We ran r2SCAN on orthorhombic neodymium cobalt carbide (Nd2CoC) (Immm) and found that its bulk modulus is 52 GPa.
When orthorhombic perovskite YCoO3 is calculated with r2SCAN, the bulk modulus is 220 GPa.